First-principles data

Within r²SCAN+rVV10, the band of the bend of SiH bonded to three Si (2 modes per cell) at the reacting site before the step SbH3(g) → SbH2* + H* (at two bonded surface atoms (bare Si and bare Si)) on otherwise H-covered Si(110) (1.3 nm² cell) is found to have a harmonic wavenumber of the band's lowest mode of 615 cm-1 and a harmonic wavenumber of the band's highest mode of 631 cm-1. Within r²SCAN+rVV10, the band of the antisymmetric C-H stretch of CH3 bonded to Si (4 modes per cell) at the reacting site after the step O-H* + O-SiMe2(NMe2)* → (O)2SiMe2* + HNMe2 (earlier: SiMe2(NMe2)2 binds at O-H and loses NMe2 as HNMe2) on amorphous SiO<sub>2</sub> with 4.1 OH/nm² (cell area 1.5 nm²) (remark: such values missed their lab check in r2SCAN+rVV10; one small patch, and a learned potential made the glass; the product may have lower forms) is found to have a harmonic wavenumber of the band's lowest mode of 3104 cm-1 and a harmonic wavenumber of the band's highest mode of 3132 cm-1. Within r²SCAN+rVV10, the band of the twist of CH2 bonded to C and N (mixed with the rock of CH3 bonded to C; the lower in wavenumber of 2 such; 2 modes per cell) at the reacting site after the step O-H* + Hf(NEtMe)4 → O-Hf(NEtMe)3* + HNEtMe on OH/H-terminated Ge(100)-(2×1) (one of each per dimer, all OH on the same side of the dimer row) (cell area 1.3 nm²) (remark: the product may have lower forms) is found to have a harmonic wavenumber of the band's lowest mode of 1287 cm-1 and a harmonic wavenumber of the band's highest mode of 1292 cm-1. Within r²SCAN+rVV10, the band of the antisymmetric deformation of CH3 bonded to Si (6 modes per cell) at the reacting site after the step N-H* + SiMe3Cl → N-SiMe3* + HCl on β-Si<sub>3</sub>N<sub>4</sub>(0001) surface terminated with 6.0 NH<sub>2</sub> and 6.0 NH per nm² (cell area 1.5 nm²) (remark: such values missed their lab check in r2SCAN+rVV10; the product may have lower forms) is found to have a harmonic wavenumber of the band's lowest mode of 1432 cm-1, a harmonic wavenumber of the band's highest mode of 1461 cm-1, a harmonic wavenumber (as seen by a field normal to the surface) of 1457 cm-1 and a harmonic wavenumber (as seen by a field parallel to the surface) of 1446 cm-1.